Calculated properties

We ran transition-state theory on HSE06-D3(BJ)//r2SCAN+rVV10 with a ωB97M-V cluster correction on the reaction O-B(NMe2)2* + H2O → O-B(NMe2)(OH)* + HNMe2 (co-reactant's ligand exchange; following O-H* + B(NMe2)3 → O-B(NMe2)2* + HNMe2; the grafted B is bonded to one O of the surface) on low-cristobalite SiO2(101) carrying 4.9 single (Q³) SiOH groups per 100 Å² (1.63 nm² cell) (remark: r2SCAN+rVV10 missed its lab check on barriers; a lower path may exist) and found that its log10 of the rate of crossing the barrier in s⁻¹ (from the gas at 1 Torr, per free site, 100 °C) is -2.1, its log10 of the rate of crossing the barrier in s⁻¹ (from the gas at 1 Torr, per free site, 200 °C) is -1.3, its log10 of the rate of crossing the barrier in s⁻¹ (from the gas at 1 Torr, per free site, 300 °C) is -0.8, its log10 of the rate of crossing the barrier in s⁻¹ (from the gas at 1 Torr, per free site, 400 °C) is -0.4, its log10 of the rate constant of crossing the barrier in s⁻¹ (from the adsorbed state, 100 °C) is -0.2 and its log10 of the rate constant of crossing the barrier in s⁻¹ (from the adsorbed state, 200 °C) is 2.4. We ran transition-state theory on rev-vdW-DF2//r2SCAN+rVV10 on the etch step (*Si)2(*SiI)SiI + NH3(g) → (*Si)2(*SiI)Si(NH2) + HI(g) (NH3 replacing I) on I-terminated Si(100)-(2×1) (one I per dimer atom) (1.18 nm² cell) (remark: r2SCAN+rVV10 missed its lab check on barriers; a higher saddle may lie on the way; includes the strain of a crowded layer) and found that its log10 of the rate of crossing the barrier in s⁻¹ (from the gas at 1 Torr, per free site, 25 °C) is -8.2, its log10 of the rate of crossing the barrier in s⁻¹ (from the gas at 1 Torr, per free site, 250 °C) is -4.0, its log10 of the rate of crossing the barrier in s⁻¹ (from the gas at 1 Torr, per free site, 600 °C) is -1.6, its log10 of the rate constant of crossing the barrier in s⁻¹ (from the adsorbed state, 25 °C) is -2.3 and its log10 of the rate constant of crossing the barrier in s⁻¹ (from the adsorbed state, 250 °C) is 2.5.